Calculated properties

ZrAgSi (P-6m2) by DFT (r2SCAN) => volumetric mass density 7.184 g/cm3, nearest-neighbor distance averaged over all atoms 2.660 Å, a-axis lattice constant 4.331 Å, c 3.232 Å, mean distance d_avg of the 3 nearest atoms from the Si site 2.501 Å
W5Pb (Cmmm) by DFT (PBEsol) => volumetric mass density 18.70 g/cm3, nearest-neighbor distance averaged over all atoms 2.722 Å, a-axis lattice constant 4.502 Å, b lattice parameter 13.69 Å, c 3.247 Å, average distance from the W site to its first coordination shell 2.892 Å
CaZnCN (P4/nmm) by DFT (r2SCAN) => volumetric mass density 4.432 g/cm3, nearest-neighbor distance averaged over all atoms 1.823 Å, a-axis lattice constant 3.576 Å, c 7.705 Å, mean distance d_avg of the 4 nearest atoms from the Zn site 2.247 Å
Mo2WB6 (R-3m) by DFT (r2SCAN) => volumetric mass density 9.262 g/cm3, nearest-neighbor distance averaged over all atoms 1.924 Å, a-axis lattice constant 5.270 Å, c 9.853 Å, mean bond length at the Mo site for 12-fold coordination 2.412 Å, mean bond length at the W site for 12-fold coordination 2.397 Å
LiScSn2O6 (R3) by DFT (r2SCAN) => volumetric mass density 5.581 g/cm3, nearest-neighbor distance averaged over all atoms 2.041 Å, a-axis lattice constant 5.302 Å, c 14.13 Å, mean distance d_avg of the 6 nearest atoms from the Sc site 2.120 Å
SnCdSeTe (P63mc) by r2SCAN+rVV10 => volumetric mass density 5.507 g/cm3, nearest-neighbor distance averaged over all atoms 2.750 Å, a-axis lattice constant 4.250 Å, c 16.87 Å, mean distance d_avg of the 3 nearest atoms from the Cd site 2.580 Å
germanium monoselenide (Pmn2_1) by rVV10 => volumetric mass density 5.124 g/cm3, nearest-neighbor distance averaged over all atoms 2.638 Å, a-axis lattice constant 4.046 Å, b lattice parameter 4.133 Å, c 5.876 Å, mean distance d_avg of the 3 nearest atoms from the Se site 2.712 Å; vs lab value: GeSe (Pnma): density = 5.6 g/cm³
In2Al4N3As3 (P3m1) by DFT (r2SCAN) => volumetric mass density 4.675 g/cm3, nearest-neighbor distance averaged over all atoms 2.092 Å, a-axis lattice constant 3.714 Å, c 17.97 Å, mean distance d_avg of the 4 nearest atoms from the N site 2.131 Å
Co2AlSi (P4/mmm) by DFT (r2SCAN) => volumetric mass density 6.637 g/cm3, nearest-neighbor distance averaged over all atoms 2.413 Å, mean bond length at the Si site for 8-fold coordination 2.413 Å, mean bond length at the Al site for 8-fold coordination 2.413 Å
CaZn3Te4 (Pm) by DFT (r2SCAN) => volumetric mass density 4.820 g/cm3, nearest-neighbor distance averaged over all atoms 2.690 Å, a-axis lattice constant 7.349 Å, b lattice parameter 4.415 Å, c 7.928 Å, conventional unit cell angle β 90.32 degrees
magnesium aluminum oxide (R3m) by DFT (r2SCAN) => volumetric mass density 3.597 g/cm3, nearest-neighbor distance averaged over all atoms 1.862 Å, a-axis lattice constant 5.689 Å, c 14.06 Å, shortest Al–X distance (X any atom) 1.816 Å; vs lab value: MgAl2O4 (spinel, Fd-3m): density = 3.55 g/cm³ (specific gravity of mineral)
TiWAl (P63/mmc) by DFT (r2SCAN) => volumetric mass density 9.221 g/cm3, nearest-neighbor distance averaged over all atoms 2.618 Å, a-axis lattice constant 4.485 Å, c 5.348 Å, mean distance d_avg of the 14 nearest atoms from the W site 2.880 Å